compound & symmetry & case & functional & isotropic shear modulus μ (Hill approximation) [GPa] & VRH Young's modulus [GPa] & elastic stiffness c11 [GPa] & elastic stiffness c12 [GPa] & elastic stiffness c13 [GPa] & elastic stiffness c33 [GPa] & expt. \\
\hline
CuNi & P4/mmm, tetragonal & on the lattice of AuCu & MACE-MPA-0 (machine-learned potential) & 15.06 & 36.08 & 41.92 & 11.98 & 33.87 & 43.30 & Cu0.5Ni0.5 (alloy, Fm-3m): Young's modulus 200 GPa (film, homogeneous annealed foil, (111) texture, in-plane, microtensile test) \\